DFT results

compound & space group & method & remark & result \\
\hline
Pd2CrSe6 & C2/m & r2SCAN+rVV10 & elastically unstable & second-order elastic constant C$_{46}$ 2.1 GPa \\
BaCuF$_{5}$ & Imma, #74 & DFT (r2SCAN) & - & average Bader volume per Ba atom 24.5 Å³; average Bader volume per Cu atom 7.0 Å³; average Bader volume per F atom 14.5 Å³ \\
C$_{8}$H$_{9}$N$_{5}$O$_{2}$S & P$\bar{1}$, #2 & r2SCAN+rVV10 shifted to the HSE06 gap & - & RI (long-wavelength limit) 1.78; electronic part of the relative permittivity (ε$_{el}$) 3.16; index of refraction at 589 nm 1.82; birefringence Δn at long wavelengths 0.329; birefringence value (Δn) at λ = 589 nm 0.363; Abbe number (ν$_{d}$) 25 \\
MgNiAs2O7 & P21/c & r2SCAN+U & - & m$_{e}$* 0.47 mₑ \\
Sc$_{2}$MnRu$_{5}$B$_{2}$ & P4/mbm, #127 & DFT (r2SCAN) & - & number of electrons in occupied 2p states per B atom 2.4; DOS-weighted average of E − E$_{F}$ over occupied B 2p states -3.95 eV \\
SrGe & Cmcm, #63 & DFT (r2SCAN) & - & interband imaginary permittivity ε″ at 3 eV 12; interband imaginary permittivity ε″ at 5 eV 6.3 \\
TaH$_{2}$ & Fm$\bar{3}$m, #225 & DFT (r2SCAN) & - & CIELAB lightness L* 74; a* value 5; CIELAB b* 4; CIELAB chroma 7 \\
La3Zn4Si2 & C2/m & DFT (r2SCAN) & - & second-order elastic constant C$_{11}$ 123 GPa; second-order elastic constant C$_{12}$ 46.7 GPa; second-order elastic constant C$_{13}$ 31.5 GPa; second-order elastic constant C$_{22}$ 132 GPa; second-order elastic constant C$_{23}$ 53.8 GPa; second-order elastic constant C$_{33}$ 129 GPa \\
C$_{14}$H$_{16}$N$_{2}$O$_{6}$Zn & P$\bar{1}$, #2 & r2SCAN+rVV10 & - & Pugh's ductility index (B/G) 2.07; v$_{l}$ 3.74 km/s; v$_{t}$ 2.03 km/s; average sound velocity 2.26 km/s; Debye temperature θ$_{D}$ 322 K; minimum lattice contribution to the thermal conductivity 0.99 W m-1 K-1 \\
Ni$_{4}$Pd$_{2}$Pt & Cmmm, #65 & DFT (r2SCAN) & - & closest Ni–Ni contact distance 2.42 Å; nearest-neighbour Ni–Pd distance 2.60 Å; nearest-neighbour Ni–Pt distance 2.63 Å \\
SrIn4Ga & Cmcm & DFT (r2SCAN) & - & V/N 27 A^3/atom \\
YMg$_{3}$Zn$_{4}$ & P4/mmm, #123 & DFT (r2SCAN) & - & CIELAB lightness L* 86; a* value 0.00; CIELAB b* 1; CIELAB chroma 1 \\
half-Heusler NbFeSb & - & GW (G0W0@r2SCAN) & - & Z$_{VBM}$ 0.70; quasiparticle weight at the conduction band minimum 0.75 \\
CeAu4Si2 & Cmmm, #65 & DFT (r2SCAN) & - & interband imaginary permittivity ε″ at 3 eV 12; interband imaginary permittivity ε″ at 5 eV 6.5 \\
Cs$_{2}$LiYBi$_{2}$ & Ibam, #72 & r2SCAN + SOC & - & spin splitting of the valence band 0.00 meV; VB spin-splitting coefficient α 0.00 eV Å; conduction-electron spin splitting 0.00 meV; conduction-band spin-splitting constant α 0.00 eV Å \\
InCrTe$_{4}$ & C2/m, #12 & hybrid DFT (HSE06) & - & calculated band gap 0.0 eV \\
LaIrAl4 & Pmma & DFT (r2SCAN) & metallic, and in good metals electrons carry most of the heat & Pugh's ductility index (B/G) 1.58; v$_{l}$ 5.39 km/s; v$_{t}$ 3.16 km/s; average sound velocity 3.51 km/s; Debye temperature θ$_{D}$ 390 K; minimum lattice contribution to the thermal conductivity 0.91 W m-1 K-1 \\
TbRh4B4 & P42/nmc & DFT (r2SCAN) & - & modulus of rigidity (G) 103 GPa; Young's modulus of elasticity 271 GPa; Poisson coefficient 0.32; calculated density 9.74 g/cm^3; bulk modulus B 244 GPa; universal anisotropy index A^U 0.42 \\
C7H8N2O2 & P-1 & r2SCAN+rVV10 & - & Bader partial charge averaged over C sites 0.43 e; Bader partial charge averaged over H sites 0.14 e; Bader partial charge averaged over O sites -1.20 e; Bader partial charge averaged over N sites -0.84 e \\
Pr4Si3S12 & R3c & r2SCAN shifted to the HSE06 gap & - & refractive index for 589 nm light polarised normal to the c axis 2.59; refractive index at 589 nm for light polarized along c 2.60 \\
LiLa$_{2}$NbO$_{6}$ & P2$_{1}$/c, #14 & DFT (r2SCAN) & - & second-order elastic constant C$_{46}$ 4.3 GPa \\
Fr$_{2}$AuI$_{7}$ & I4/mmm, #139 & r2SCAN+rVV10 & - & V/N 46 A^3/atom \\
C10H18N4O2 & P21212 & r2SCAN+rVV10 & - & formation energy -0.2 eV per atom \\
La$_{3}$Pt$_{3}$Si$_{7}$ & Amm2, #38 & DFT (r2SCAN) & - & formation energy -1.0 eV per atom \\